Calculated properties

triclinic Cr2Mn3NiO24P6 (No. 1) | r2SCAN+U | C11 221 GPa | C12 113 GPa | C13 111 GPa | C22 236 GPa | C23 122 GPa | C33 233 GPa
monoclinic BaMg3Pt2 (No. 12) | r2SCAN | plasma energy 3.01 eV | r.m.s. Fermi speed 4.96 ×10⁵ m/s | ρ·λ 29.1 ×10⁻¹⁶ Ω m² | smallest intraband plasma frequency 2.29 eV | highest plasma frequency ω_p in any direction 3.49 eV | resistivity–mean free path product along the best axis 22.1 ×10⁻¹⁶ Ω m²
trigonal BiBrPo (No. 156) | HSE06 | calculated E_g 1.2 eV
hexagonal Ca2CuPt3 (No. 194) | r2SCAN | mean Bader atomic volume of calcium 12.8 Å^3 | mean Bader atomic volume of platinum 23.0 Å^3 | mean Bader atomic volume of copper 13.9 Å^3
Sc12Ni6Cu (Im-3) | r2SCAN | magnetic moment on the scandium atom 0.09 μ_B | magnetic moment on the nickel atom 0.04 μ_B | magnetic moment on the copper atom 0.07 μ_B
Ra3P2S8 (P-3m1) | r2SCAN+rVV10 | E_hull 0.0 meV per atom | cohesive energy per atom 4.31 eV/atom | ρ 4.76 g cm⁻³ | heat of formation with spin-orbit effects included -1.478 eV/atom
LuSnSbO6 (P312), 119Sn Mössbauer spectrum | r2SCAN | isomeric shift of Sn referred to CaSnO3 or SnO2 0.13 mm/s | Sn quadrupole splitting -0.49 mm/s | V_zz at the Sn nucleus 5.91 ×10²¹ V/m² | tin electric field gradient (EFG) asymmetry parameter 0.00
trigonal Al8LaY3 (No. 156) | r2SCAN | real permittivity ε′ at 633 nm 2.3 | ε″(633 nm) 28
triclinic C12H10Cl2N2Zn (No. 2) | r2SCAN+rVV10 | calculated E_g 2.5 eV
tetragonal IrRh3Zn4 (No. 123) | r2SCAN | mean Bader atomic volume of rhodium 16.1 Å^3 | mean Bader atomic volume of iridium 17.8 Å^3 | mean Bader atomic volume of zinc 10.2 Å^3
monoclinic CeLi3Np2S6 (No. 12) | r2SCAN | V/N 22 A^3/atom
monoclinic Al2Cu6Mg (No. 15) | r2SCAN | V_zz at the Mg nucleus -0.29 ×10²¹ V/m² | magnesium electric field gradient (EFG) asymmetry parameter 0.20 | modulus of the magnesium nuclear quadrupole coupling e²Qq/h 1.40 MHz | max. NQR freq. (Mg) 0.418 MHz | V_zz at the Al nucleus 0.41 ×10²¹ V/m² | aluminum electric field gradient (EFG) asymmetry parameter 0.92
monoclinic In2Na3O6Y (No. 12) | HSE06 | calculated E_g (direct) 4.26 eV | calculated E_g^SOC 4.05 eV
tetragonal Ir3Ru2Zn (No. 123) | r2SCAN | formation energy from the elements -0.1 eV/atom
monoclinic N2O3Zr3 (No. 8) | HSE06 | calculated E_g 4.0 eV
orthorhombic Al7CaCu5 (No. 44) | r2SCAN | mean atoms-in-molecules (AIM) charge on Ca 1.27 e | mean atoms-in-molecules (AIM) charge on Cu -1.24 e | mean atoms-in-molecules (AIM) charge on Al 0.71 e
monoclinic Ga2Rh2Zn3 (No. 12) | r2SCAN | V/N 14 A^3/atom
cubic FeTeTi (No. 216) | r2SCAN shifted to the HSE06 gap | direct-transition absorption coefficient α(589 nm) 0.00 per μm | photovoltaic efficiency limit of a 0.5 μm film from direct optical transitions 7.1 %
cubic CuLaZn2 (No. 216) | r2SCAN | V/N 19 A^3/atom
orthorhombic GeHoSn (No. 63) | r2SCAN | absorptive part of the interband relative permittivity at 0.5 eV 57 | absorptive part of the interband relative permittivity at 0.75 eV 39 | absorptive part of the interband relative permittivity at 1 eV 24 | absorptive part of the interband relative permittivity at 1.25 eV 21 | absorptive part of the interband relative permittivity at 1.5 eV 20 | absorptive part of the interband relative permittivity at 2 eV 17
orthorhombic Ni4P4Sc3 (No. 71) | r2SCAN | CIELAB lightness L* 75 | colour parameter a* 1 | CIELAB yellow-blue coordinate b* 4 | CIELAB chroma C* 4
monoclinic HI3Sc2 (No. 12) | r2SCAN+rVV10 | scandium 3d density of states at the Fermi energy per eV per scandium atom 0.56 | hydrogen 1s density of states at the Fermi energy per eV per hydrogen atom 0.00 | iodine 5p density of states at the Fermi energy per eV per iodine atom 0.025
cubic F6K2NaTl (No. 225) | r2SCAN | CBM effective mass 0.78 m_e
orthorhombic iron phosphate (No. 63) | r2SCAN+U | C44 86.6 GPa | C55 75.0 GPa | C66 67.4 GPa